## NbTi2CN2 (Imm2), cell parameters taken from Zr2NbCN2
WC results
N(E) within ~0.2 eV of EF: 0.436 states/eV per atom

## BaNi2Bi2O (P4/mmm)
LAK results
remark: doubtful
N(E) within ~0.2 eV of EF: 0.565 states/eV per atom

## Al5CuNi (Cm)
PBEsol results
N(E) within ~0.2 eV of EF: 0.352 states/eV per atom

## rock salt ZrN (Fm-3m)
PBE results
N(E) within ~0.2 eV of EF: 0.342 states/eV per atom
mean Fermi speed: 9.955 10⁵ m/s

## Mn2HgCd (Fm-3m), -1.2% uniaxial strain along [111]
LDA results
N(E) within ~0.2 eV of EF: 0.545 states/eV per atom
mean Fermi speed: 4.472 10⁵ m/s
max. atomic spin moment ms: 4.085 μB

## Ni2PdPt3Fe2 (Pmm2), [001] axis strained uniaxially by -0.8%
LDA results
N(E) within ~0.2 eV of EF: 0.967 states/eV per atom
spin polarization ratio near the Fermi energy: -53.38 %
max. atomic spin moment ms: 3.121 μB

## BiSb3Se2Te4 (Imm2)
PBE results
N(E) within ~0.2 eV of EF: 0.599 states/eV per atom

## AlGaNSb (R3m)
PBEsol results
N(E) within ~0.2 eV of EF: 0.373 states/eV per atom
mean Fermi speed: 5.577 10⁵ m/s